Calculated properties

anatase TiO2 in I41/amd, Ge on Ti's site, net spin 1 μB at charge +1 and 0 μB at charge 0 / HISS / ΔQ (+1/0): 2.53 amu^½ Å / largest atom displacement on changing charge state, +1/0: 0.21 angstrom
hexagonal La₂O₃ in P-3m1, C-for-O substitution, μ_tot(q = +1) = 1 μB, μ_tot(q = 0) = 2 μB, q = +1 in a metastable atomic configuration / DD-r²SCAN (remark: one charge is never the lowest (negative U); a lower electronic state was found) / ΔQ (+1/0): 2.50 amu^½ Å / largest atom displacement on changing charge state, +1/0: 0.11 angstrom
alpha-Al₂O₃, C-for-O substitution, μ_tot(q = -1) = 1 μB, μ_tot(q = -2) = 0 μB, q = -1 in a metastable atomic configuration / DD-r²SCAN / ΔQ (-1/-2): 1.61 amu^½ Å / largest atom displacement on changing charge state, -1/-2: 0.13 angstrom
4H-SiC, defect pair of an As-for-Si substitution and a vanadium-for-Si substitution, Si_h–Si_k site pair, M(q = +1) = 1 μ_B, M(q = 0) = 2 μ_B / DFT-HSE06 / ΔQ (+1/0): 0.65 amu^½ Å / largest atom displacement on changing charge state, +1/0: 0.07 angstrom